Computed values

trigonal Mg₂O₈P₂Sr (#147) by PET-MAD-S 1.6 (machine-learned potential) (remark: without LO-TO splitting) => highest zone-center phonon frequency 1171 cm-1
hexagonal C₅V₂W₃ (#187) by HSE (remark: without LO-TO splitting) => highest zone-center phonon frequency 765 cm-1